Simulation summary

Q: What does PBEsol give for ZrOsIrAl (F$\bar{4}$3m) (remark: without LO-TO splitting)?
A: The highest-frequency Γ mode without LO–TO splitting is 287 cm⁻¹.

Q: What does LDA give for CaNiSn$_3$ (I4mm)?
A: The cell volume per atom is 22.4 Å3/atom.

Q: What does PET-MAD-S 1.6 (machine-learned potential) give for LaLuSe$_2$F$_2$ (Amm2)?
A: The max. Γ phonon freq. (computed cell) is 432.5 cm⁻¹ and the formation energy referenced to the Cmcm phases of LuSeF and LaSeF is 35.56 meV atom⁻¹.

Q: What does r²SCAN give for Ca$_4$CdCuO$_6$ (C2/m)?
A: The ΔH$_f$ is -2.35 eV atom⁻¹.

Task: estimate the PET-OMat-S (machine-learned potential) result for NbTa2W3 (P-3m1).
Answer: lowest zone-centre optic mode frequency (negative when imaginary) 128.3 cm⁻¹

Task: estimate the r²SCAN result for HfZrRu$_2$Sb$_2$ (P$\bar{4}$m2) (+1.2% uniaxial strain along [110]).
Answer: cell volume per atom 20.9 Å3/atom

Q: What does optB88-vdW+SOC give for NbMnRu$_2$ (P4/mmm)?
A: The density of states within about 0.2 eV of the Fermi energy is 0.591 states/eV per atom, the largest local spin magnetic moment μ$_{spin}$ is 3.283 Bohr magnetons and the largest single-atom μ$_{orb}$ (magnitude) is 0.033 Bohr magnetons.

Q: What does PBEsol give for layered perovskite NaLaTiO$_4$?
A: The lowest zone-centre optic mode frequency (negative when imaginary) is 66.65 cm⁻¹, the ε$_∞$ (isotropic average) is 4.596, the direction-averaged n(0) is 2.144 and the refractive index difference n$_e$ − n$_o$ is -0.125.

Task: estimate the r²SCAN+D3(BJ) result for Ta$_2$NbS$_6$ (Cm).
Answer: avg. distance from Ta to its 6 NNs 2.464 angstrom and avg. distance from Nb to its 6 NNs 2.476 angstrom

Q: What does MS-B86bl give for WRuIr$_2$ (P4/mmm)?
A: The ΔH$_f$ is -0.30 eV atom⁻¹.

Q: What does GFN1-xTB (tight binding) give for AgCu8 (I4/mmm) (remark: without LO-TO splitting)?
A: The highest-frequency Γ mode without LO–TO splitting is 152 cm⁻¹.

Task: estimate the PBEsol result for MoWSi2C4 (P3m1).
Answer: lowest zone-centre optic mode frequency (negative when imaginary) 67.37 cm⁻¹